Simulation summary

| Compound | System | Functional | Remark | Result |
|---|---|---|---|---|
| bare Cu(111) surface | one impact of a neutral 50 eV Ar atom, target at 0 K, bombarded at 55° to the normal, line of incidence 1.26 and 0.38 Å from two Cu atoms in the top surface plane | r²SCAN molecular dynamics | not checked against measurements; one trajectory, not a mean | number of slab bonds that remain broken 0.00 |
| Si(100)-2×1 fully covered by H-Si-Si-H dimers | one impact of a neutral 15 eV Ar atom, normal incidence (polar angle 0°), aim point 0.1 Å from the centre of the widest inter-atomic gap at the top, impact parameters 1.91 Å to Si 1.2 Å below the top and 0.15 Å to Si 2.5 Å below the top, slab temperature 0 K | r²SCAN molecular dynamics | not checked against measurements; one trajectory, not a mean | number of slab bonds that remain broken 0.00 |
| bare Ru(0001) | one impact of a neutral 50 eV Ar atom, incident along the normal, aimed at a point 0.1 Å from the highest Ru atom, on a line that passes 0.10 Å from Ru at the top and 1.48 Å from Ru 2.0 Å below the top, slab at 0 K | r²SCAN molecular dynamics | not checked against measurements; one trajectory, not a mean | broken-bond count in the slab among the atoms that remain, after relaxation 0.00 |
| rearranged a-Si3N4 slab with NH2 and NH species | one impact of a neutral 25 eV Ne atom, incident along the normal, aimed at a point 0.1 Å from the highest Si atom, on a line that passes 0.60 Å from H 0.7 Å above the top and 0.66 Å from N at the top, slab at 0 K | RPBE molecular dynamics | not checked against measurements; one trajectory, not a mean; a learned potential made the glass | broken-bond count in the slab among the atoms that remain, after relaxation 3; number of bonds formed in the slab between the remaining atoms after relaxation 3 |
| clean TiN(100) surface | one impact of a neutral 50 eV Ar atom, incident at 55° from the normal, on a line that passes 1.89 Å from N at the top and 1.72 Å from Ti 0.2 Å below the top, slab at 0 K | r²SCAN molecular dynamics | not checked against measurements; one trajectory, not a mean | number of slab bonds that remain broken 0.00 |
| monolayer WSe2 | one impact of a neutral 25 eV Xe atom, incident along the normal, aimed at a point 0.1 Å from the highest W atom, on a line that passes 1.84 Å from Se at the top and 1.87 Å from Se at the top, slab at 0 K | r²SCAN molecular dynamics | not checked against measurements; one trajectory, not a mean | number of slab bonds that remain broken 0.00 |
| HfO2(-111) (monoclinic, fluorinated, 18.3 F/nm²) | one impact of a neutral 50 eV Xe atom, θ = 0°, impact point 0.1 Å from the uppermost Hf atom, impact parameter 0.54 Å to an F at +1.8 Å and 0.10 Å to an Hf at 0 Å relative to the top, T_s = 0 K | r²SCAN molecular dynamics | not checked against measurements; a longer run might end differently; one trajectory, not a mean | broken-bond count in the slab among the atoms that remain, after relaxation 13; number of bonds formed in the slab between the remaining atoms after relaxation 7 |
| clean MgO(100) surface | one impact of a neutral 35 eV Ar atom, incident along the normal, aimed at a point 0.1 Å from the middle of the widest gap between the top atoms, on a line that passes 1.40 Å from O at the top and 1.45 Å from Mg at the top, slab at 0 K | r²SCAN molecular dynamics | not checked against measurements; one trajectory, not a mean | number of slab bonds that remain broken 0.00 |